Calculations on ordered Ni2Si0.25Ge0.75 [No. 187] with r2SCAN meta-GGA (remark: doubtful: it includes the strain energy of another functional's geometry) yield a formation energy of -0.30 eV/atom. Calculations on Ru5Pt3Ag2 [No. 65] (uniaxial strain ε = -1.5% along [100]) with CHGNet 0.3.0 (machine-learned potential) yield a volume of 15.3 Å³/atom. With DFT-LDA, we obtain for Al [Fm-3m] a density of states within about 0.2 eV of the Fermi level of 0.385 states/eV per atom and a mean Fermi velocity of 15.06 10⁵ m/s. Calculations on ReSSe [R3m] with PBE+D3(BJ) yield a volume of 17.9 Å³/atom.